Simulation summary

GGA-PBEsol run on CoCu7 (#11), (010) surface plane, 3.7 Å thick finished: mean density of states in a window of roughly ±0.2 eV centred on EF = 0.552 states/eV per atom
HSE run on Ag3In2Sn2 (#12), (001) surface plane, 9.6 Å thick (remark: doubtful) finished: mean density of states in a window of roughly ±0.2 eV centred on EF = 0.317 states/eV per atom
HSE run on Mo2Al (P-3m1), (10-11) surface, 11.0 Å film finished: mean density of states in a window of roughly ±0.2 eV centred on EF = 0.398 states/eV per atom
WC run on Ti5Rh4Pt (#123), (110) surface plane, 8.2 Å thick finished: mean density of states in a window of roughly ±0.2 eV centred on EF = 1.092 states/eV per atom
GGA-PBEsol run on Au8Ag, film, in (110) orientation,, approximately 12 Å thick, {100} in cubic notation finished: mean density of states in a window of roughly ±0.2 eV centred on EF = 0.323 states/eV per atom
GGA-PBEsol run on MgLa2IrO6 (P21/c), (010) surface, 5.6 Å film finished: mean density of states in a window of roughly ±0.2 eV centred on EF = 0.438 states/eV per atom, spin polarization around the Fermi energy = -82.48 %, largest atomic spin magnetic moment = 0.444 μB
r²SCAN run on Ru (#166), (11-20) surface plane, 5.4 Å thick finished: mean density of states in a window of roughly ±0.2 eV centred on EF = 1.136 states/eV per atom
HSE run on Nb8Fe (#69), (010) surface plane, 4.8 Å thick finished: mean density of states in a window of roughly ±0.2 eV centred on EF = 0.696 states/eV per atom
HISS run on ScHfSn (#129) finished: mean density of states in a window of roughly ±0.2 eV centred on EF = 0.363 states/eV per atom
HISS run on Ta4WC5, (100) film, about 14 Å thick ({211} on the underlying cubic axes) finished: mean density of states in a window of roughly ±0.2 eV centred on EF = 0.342 states/eV per atom
HISS+SOC run on TiTaMoIr, film, in (110) orientation,, around 9 angstroms thick, outermost iridium swapped out for rhodium finished: mean density of states in a window of roughly ±0.2 eV centred on EF = 0.462 states/eV per atom
vdW-DF-cx run on Ta6CrRu (I4/mmm), (100) surface, 11.2 Å film finished: mean density of states in a window of roughly ±0.2 eV centred on EF = 0.956 states/eV per atom